DFT results

Within HSE06-D3(BJ)//r²SCAN+rVV10, the etch step (*O)2Si(CH3)2 + H2O(g) → (*O)Si(CH3)2(OH) + *OH (H2O breaking the Si-O back bond) on amorphous SiO2 with 4.1 Si-CH3 per nm² (at the Si that starts bonded to O at 1.64, O at 1.65, C at 1.84 and C at 1.85 Å, whose 1.64 Å bond breaks, 1.45 nm² cell) (remark: r2SCAN+rVV10 missed its lab check on barriers; a higher saddle may lie on the way; may include the release of crowding strain; one patch of a glass that a learned potential made; one site of one small amorphous model) is found to have an activation energy from the adsorbed state of 1.61 eV, a TS energy relative to isolated reactants of 1.20 eV and a backward activation energy E_a,b of 1.50 eV.
The reaction GeH4(g) + Cl* → H* + GeH3Cl(g) (exchange with a surface group; the two bonds swap partners) at a surface Si atom on Cl-covered Si(001)-2×1 (2.36 nm² cell) was studied in ωB97M-V//r²SCAN+rVV10 with a CCSD(T) cluster correction (remark: not checked against measurements), where its activation energy from the adsorbed state equals 1.76 eV, its E_TS relative to separated reactants equals 1.63 eV, its reverse barrier from the adsorbed products equals 1.51 eV and its maximum uphill energy along the full pathway through desorption, from any state to any later one equals 1.76 eV.